Simulation summary

Si(110) slab with the remaining surface sites capped by H atoms, reaction GeH3SiH3(g) → GeH3* + SiH3* (dissociative adsorption) at two bonded surface atoms (bare Si and bare Si), cell area 1.25 nm² by r2SCAN+rVV10 → saddle-point distance R(Ge···Si) of the bond formed in the reaction 2.71 Å, Si-Si distance at the transition state (a bond that the reaction forms) 2.46 Å, TS bond length of the scissile Ge-Si bond 2.52 Å